Calculated properties

Task: estimate the ωB97M-V//ωB97X-D3(BJ) result for gaseous FeI3 (name: iron triiodide).
Answer: Fe 3d character of the excess-electron orbital in the relaxed anion 93 %, Fe 4s character of the excess-electron orbital in the relaxed anion 6 % and r_rms (added-electron orbital, anion at its optimized geometry) 0.9 Å

Q: What does ωB97M-V//ωB97X-D3(BJ) give for gaseous FeCpH(CO) (name: carbonyl(cyclopentadienyl)hydridoiron)?
A: The Fe 3d character of the excess-electron orbital in the relaxed anion is 86 %, the C 2p character of the excess-electron orbital in the relaxed anion is 7 %, the Fe 4s character of the excess-electron orbital in the relaxed anion is 5 % and the r_rms (added-electron orbital, anion at its optimized geometry) is 1.1 Å.

Task: estimate the ωB97M-V//ωB97X-D3(BJ) result for gaseous Fe(CO)3(NH3) (name: amminetricarbonyliron) (remark: spin-contaminated).
Answer: Fe 3d character of the excess-electron orbital in the relaxed anion 58 %, C 2p character of the excess-electron orbital in the relaxed anion 22 %, O 2p character of the excess-electron orbital in the relaxed anion 11 %, fraction of the relaxed anion's excess-electron orbital outside the occupied free-atom shells 6 % and r_rms (added-electron orbital, anion at its optimized geometry) 1.6 Å

Task: estimate the ωB97M-V//ωB97X-D3(BJ) result for gaseous FeCp(NH2) (name: amido(cyclopentadienyl)iron).
Answer: Fe 3d character of the excess-electron orbital in the relaxed anion 61 %, Fe 4s character of the excess-electron orbital in the relaxed anion 33 %, fraction of the relaxed anion's excess-electron orbital outside the occupied free-atom shells 5 % and r_rms (added-electron orbital, anion at its optimized geometry) 1.6 Å

Q: What does ωB97M-V//ωB97X-D3(BJ) give for gaseous FeI(CO)2 (name: dicarbonyliodoiron) (remark: spin-contaminated)?
A: The Fe 3d character of the excess-electron orbital in the relaxed anion is 49 %, the C 2p character of the excess-electron orbital in the relaxed anion is 30 %, the O 2p character of the excess-electron orbital in the relaxed anion is 17 % and the r_rms (added-electron orbital, anion at its optimized geometry) is 1.6 Å.